DFT results

W₂C [P-31m], interstitial H (Hᵢ), most stable position, H coordination: 6 W + 2 C, H source: H₂(g) / DFT-r2SCAN (remark: not checked against measurements) / solution energy (without zero-point energy) 0.61 eV / solution energy (with zero-point energy) 0.58 eV
CuAl₂ [I4/mcm], Zn on the Cu site (ZnCu) / RPBE on r2SCAN geometries (remark: not checked against measurements) / solution energy (against bulk Zn and bulk Cu) 0.56 eV
Al₃Sc [Pm-3m], interstitial I (Iᵢ), most stable site, I takes a site of Al and pushes that atom out, I next to 10 Al and 4 Sc, host Al displaced off the lattice sites, I taken from HI with release of H2 / r2SCAN+rVV10 on rescaled r2SCAN geometries (remark: not checked against measurements; the small cell strains the interstitial, raising its energy) / solution energy (without zero-point energy) 5.42 eV / solution energy (with zero-point energy from r2SCAN) 5.43 eV
MoSi₂ [I4/mmm], Li on the Si site (LiSi) / RPBE on r2SCAN geometries (remark: not checked against measurements; may not be converged with the cell's size) / solution energy (against bulk Li and bulk Si) 0.87 eV
Zn-atom interstitial in amorphous SiCN:H film material with hydrogen concentration of 39 at.%, for q = 0, averaged over cells with only the lowest-energy site of each counted / PBEsol on r2SCAN geometries (remark: not checked against measurements; the glass is a bond-switching model) / solution energy (against bulk Zn) 0.88 eV / solution energy (against a free Zn atom) -0.70 eV
NiAl [Pm-3m], Ru on the Al site (RuAl), rich limits from the elemental reference phases or the onset of spontaneous vacancy formation, neglecting secondary compound phases / DFT-r2SCAN (remark: not checked against measurements) / solution energy (Ni-rich, Ru from bulk Ru) 0.89 eV / solution energy (Al-rich, Ru from bulk Ru) 1.94 eV
WN [Pm-3m], Co on W's site, rich limits set by the pure elements or spontaneous vacancies, ignoring other compounds / DFT-r2SCAN (remark: not checked against measurements) / solution energy (W-rich, Co from bulk Co) 2.05 eV / solution energy (N-rich, Co from bulk Co) 1.10 eV
Fe [Im-3m], interstitial N (Nᵢ), ferromagnetic phase, N at its ground-state site, 6 Fe in its first shell, N₂ gas as the nitrogen source / r2SCAN on rescaled RPBE geometries (remark: the same calculation in RPBE missed its lab check on heats of solution; this functional tends to overestimate metals' moments) / solution energy (without zero-point energy) -0.31 eV / solution energy (with zero-point energy from RPBE) -0.29 eV